Simulation summary

formula & symmetry & case & functional & result \\
\hline
Ru$_4$Al$_3$Ge & Pmmm & - & r2SCAN & calculated bandgap energy 0.0 eV \\
RbNaGe$_2$O$_5$ & Pna2$_1$ & - & HSE06 & calculated bandgap energy 4.8 eV \\
ZnBe3Te4 & P-43m & - & DD-r2SCANH with spin-orbit coupling & DD-r2SCANH minimum direct gap minus fundamental gap 0.00 eV \\
NbSi (112) surface & I4$_1$/amd & slab: large & the study of adsorption in BEEF-vdW (on RPBE's structures) & BEEF-vdW error estimate for E$_{ads}$(H) 0.06 eV \\